DFT results

At the HSE06 on r2SCAN geometries level, a Ga atom (neighbours O at 1.85, 1.85, 1.87 and 1.88 Å; nearest metal Ga at 2.85 Å; 2.23 Å from the defect) at an O vacancy (charge +2; the missing O was bonded to 3 Ga; nearest metals Ga at 2.2 Å, Ga at 2.5 Å, Ga at 2.5 Å, Ga at 3.0 Å and Ga at 3.6 Å) in glassy Ga$_2$O$_3$ (remark: such values missed their lab check; a learned potential made the glass) shows a C_Q(⁷¹Ga) of 18.2 MHz and an EFG tensor asymmetry of 0.78. At the HSE06 on r2SCAN geometries level, a Ga atom (bonded to 4 O; 3.76 Å from the defect) at an O vacancy holding one H (charge -1; as H on metal; the missing O was bonded to 3 Ga; nearest metals Ga at 1.8 Å, Ga at 1.8 Å, Ga at 1.9 Å, Zn at 3.6 Å and Ga at 3.6 Å) in Ga-Zn-O in the amorphous phase (Ga:Zn at. ratio 5:1) (remark: such values missed their lab check; a learned potential made the glass; metals trap two of the electrons) shows a C_Q(⁷¹Ga) of 20.1 MHz. At the LAK on r2SCAN geometries level, a Ga atom (bonded to 4 O at 1.82 to 1.89 Å) (the 2nd highest in coupling of 3 such) in amorphous phase of In-Ga-Zn-O with 1:2:1 cation stoichiometry (pristine structure from quench run 6) (remark: such values missed their lab check; a learned potential made the glass) shows a C_Q(⁷¹Ga) of 13.7 MHz. According to r2SCAN meta-GGA, a Ga atom (bonded to 4 O; 2.07 Å from the defect) at an O vacancy holding one H (charge +1; as H on metal; the missing O was bonded to 2 Ga and 1 Zn; nearest metals Ga at 1.5 Å, Ga at 2.1 Å, Zn at 2.3 Å, Ga at 3.3 Å and Ga at 3.4 Å) in amorphous Ga-Zn oxide (Ga:Zn = 1:1) (remark: such values missed their lab check; a learned potential made the glass) has a C_Q(⁷¹Ga) of 20.1 MHz and an EFG tensor asymmetry of 0.87. At the r2SCAN meta-GGA level, a Ga atom (bonded to 4 O; 3.77 Å from the defect) at an O vacancy (charge 0; the missing O was bonded to 1 In, 2 Ga and 1 Zn; nearest metals Ga at 1.5 Å, Zn at 1.7 Å, Ga at 2.3 Å, In at 2.3 Å and Ga at 3.5 Å) in amorphous phase of In-Ga-Zn-O with 1:4:1 cation stoichiometry (remark: such values missed their lab check; a learned potential made the glass) shows a C_Q(⁷¹Ga) of -15.6 MHz and an EFG tensor asymmetry of 0.50. According to r2SCAN meta-GGA, a Ga atom (bonded to 4 O; 3.03 Å from the defect) at interstitial H (charge -1; as a hydroxyl; nearest metals Ga at 2.5 Å, Ga at 2.6 Å, Ga at 2.8 Å, Ga at 3.0 Å and Ga at 3.2 Å) in In-Ga-O in the amorphous phase (In:Ga at. ratio 1:5) (remark: such values missed their lab check; a learned potential made the glass; metals trap two of the electrons, and in HSE06 such forms are almost never as stable as charge +1; includes a lasting rearrangement of the glass) has a C_Q(⁷¹Ga) of -8.0 MHz and an EFG tensor asymmetry of 0.62. At the r2SCAN meta-GGA level, a Ga atom (bonded to 5 O; 2.57 Å from the defect) at an O vacancy (charge +2; the missing O was bonded to 1 In and 2 Ga; nearest metals Ga at 2.1 Å, In at 2.2 Å, Ga at 2.6 Å, Ga at 2.8 Å and In at 3.6 Å) in amorphous In-Ga oxide (In:Ga = 2:1) (remark: such values missed their lab check; a learned potential made the glass; includes a lasting rearrangement of the glass) shows a C_Q(⁷¹Ga) of 26.7 MHz and an EFG tensor asymmetry of 0.54. According to r2SCAN meta-GGA, a Ga atom (bonded to 4 O; 2.26 Å from the defect) at an O vacancy holding two H (charge 0; as two H on metals; the missing O was bonded to 2 Ga and 1 Zn; nearest metals Ga at 2.0 Å, Zn at 2.0 Å, Ga at 2.3 Å, Ga at 3.2 Å and Ga at 3.2 Å) in amorphous Ga-Zn oxide (Ga:Zn = 2:1) (remark: such values missed their lab check; a learned potential made the glass) has a C_Q(⁷¹Ga) of 31.7 MHz and an EFG tensor asymmetry of 0.44.